Relaxed structures from a DFT study of these cases:
- H2 adsorbed on amorphous TiO2 with 4.1 OH per nm², carrying the product of O-H* + Mo(MeCp)(CO)2(NO) → O-Mo(CO)2(NO)* + MeCpH
- the reaction Mo(CO)2(NO)* + H2 → MoH(CO)2(NO)* + H* (with that H on an atom that held the fragment) on amorphous TiO2 with 4.1 OH per nm², carrying the product of O-H* + Mo(MeCp)(CO)2(NO) → O-Mo(CO)2(NO)* + MeCpH
- the reaction Mo(CO)2(NO)* + H2 → Mo(CO)(NO)(H2)* + CO on amorphous TiO2 with 4.1 OH per nm², carrying the product of O-H* + Mo(MeCp)(CO)2(NO) → O-Mo(CO)2(NO)* + MeCpH

They can include metastable forms and reference structures, such as a clean host or a free molecule. Learned potentials proposed many of the starting structures, and made any amorphous part.

A slab (CH7MoNO77Ti36), relaxed in r2SCAN+rVV10 with the first 47 atoms held:
123
Lattice="13 0 0 -6.5 11.2583 0 0 0 30" pbc="T T F"
O 7.145 3.862 6
O -3.152 5.491 6.403
O 4.19 3.112 6.476
O 3.922 0.177 6.751
Ti 8.773 4.061 6.781
O -2.293 8.465 6.923
O 9.6 2.466 7.042
Ti 5.65 3.967 7.07
Ti -2.344 6.75 7.476
Ti 3.905 1.723 7.724
O 5.365 5.664 7.66
Ti -2.189 10.043 7.885
O -0.652 6.258 7.987
Ti 9.406 1.253 8.396
O 8.118 4.448 8.43
O 4.618 8.38 8.356
O 4.009 11.092 8.418
O 5.609 2.754 8.466
O 7.615 0.843 8.588
O 2.293 1.978 8.579
O -0.467 9.516 8.633
O -3.709 9.711 8.83
Ti 5.281 6.845 9.042
O 4.681 0.531 9.054
O -3.212 6.684 9.059
O 7.301 7.459 9.077
O 1.489 4.777 9.332
O 6.505 10.214 9.358
Ti 4.756 9.804 9.48
Ti 6.247 1.338 9.596
Ti 8.244 5.801 9.605
Ti 0.102 5.889 9.558
Ti -5.104 9.102 9.731
O 9.808 2.031 9.946
O 3.756 6.204 9.909
Ti 1.299 1.832 10.098
Ti 0.307 9.35 10.187
O 2.165 9.78 10.227
O -0.526 1.768 10.281
O 6.402 5.481 10.282
O 0.693 7.411 10.531
Ti 2.87 4.807 10.566
O -1.097 5.112 10.661
O 4.293 3.589 10.766
O 5.373 8.192 10.752
O -0.17 11.157 10.923
O 1.778 0.325 10.963
O 6.774 2.571 11.071
Ti 10.988 1.425 11.199
O 8.914 5.046 11.157
O 1.804 3.081 11.342
O -1.397 8.98 11.251
O 4.387 10.729 11.27
Ti 5.804 4.262 11.448
O -4.394 8.749 11.433
Ti -2.445 4.954 11.848
Ti 2.668 10.112 11.953
O 8.77 0.716 12.147
O 1.957 5.522 12.087
O 10.691 3.055 12.166
Ti 1.501 7.293 12.301
Ti -2.833 8.569 12.326
O 4.69 5.592 12.369
Ti 5.07 7.511 12.366
O 3.125 8.14 12.361
O 0.928 9.354 12.413
O -2.433 6.761 12.543
Ti -0.765 10.406 12.607
Ti 2.148 0.092 12.734
Ti 7.447 1.815 12.661
O -2.704 10.608 12.722
O 6.798 6.998 12.99
O 11.909 1.183 13.095
Ti 1.861 3.392 13.217
O 6.331 3.895 13.329
O 6.279 0.7 13.479
O 5.453 8.997 13.463
O 2.178 1.65 13.588
O -5.585 10.352 13.637
O -2.188 4.755 13.812
O 0.453 6.872 13.813
Ti -1.476 2.993 13.9
H 0.209 5.94 13.934
O -1.176 9.122 13.914
Ti 5.415 10.809 13.934
O 0.245 3.64 13.963
Ti 7.327 8.37 14.007
O 3.466 10.519 14.026
O 8.33 2.529 14.149
O -3.777 8.176 14.062
O 3.216 4.091 14.201
Ti 4.777 4.957 14.194
Ti -2.901 6.451 14.455
O 4.379 6.702 14.65
H 7.123 0.274 14.868
O 8.561 5.583 15
Ti 7.489 4.158 15.053
Ti -0.369 8.318 15.311
O 1.502 8.742 15.275
O 10.721 2.371 15.385
O -1.637 6.912 15.593
Ti 2.725 9.955 15.615
O 7.71 0.218 15.658
O 5.922 4.766 15.68
O 6.748 8.109 15.694
O 5.76 11.122 15.682
Ti 9.015 1.822 15.804
O 4.495 2.144 15.762
Ti 5.05 7.519 16.15
H 6.255 10.444 16.167
N 5.109 1.387 16.433
O 4.021 8.963 16.439
O 8.166 3.175 16.541
O -0.638 9.437 16.646
O 9.725 0.29 16.85
H 10.69 0.294 16.96
Mo 5.945 0.066 17.257
H 5.357 5.64 17.6
O 4.998 6.535 17.655
H 6.983 1.264 18.106
C -2.095 11.172 18.46
H 6.305 1.074 18.684
O -3.022 11.126 19.137
